Calculations on monoclinic Zn₂In₂Se₅ in #7 with r2SCAN+rVV10 yield a heat of formation of -0.7 eV/atom.
With r2SCAN+U, we obtain for monoclinic CaY₂Ti₂O₇ in #8 a max. atomic moment of 0.66 μ_B, a magnetization of 0.08 T and an energy advantage of parallel spin alignment over the best alternative arrangement of -6 meV per magnetic atom.
With DFT (r2SCAN), we obtain for monoclinic SrCuScF₆ in #12 a V/N of 17 Å^3/atom.
With r2SCAN+rVV10, we obtain for BiGaO2 in P-1 a V/N of 16 Å^3/atom.
Calculations on monoclinic Co₂Zr₂TaN₅ in #7 with DFT (r2SCAN) yield a net spin moment of 0.0 μB per atom.
Calculations on orthorhombic Ni₂TeS₂ in #51 with r2SCAN+rVV10 yield a V/N of 17 Å^3/atom.
Calculations on rhombohedral Fe₄F₁₃ in #146 with r2SCAN+U yield a calculated smallest valence-to-conduction band separation at the same k-point of 3.69 eV.
With r2SCAN+rVV10, we obtain for tetragonal PdIn₂SiSe₆ in #141 a calculated energy band gap of 0.0 eV.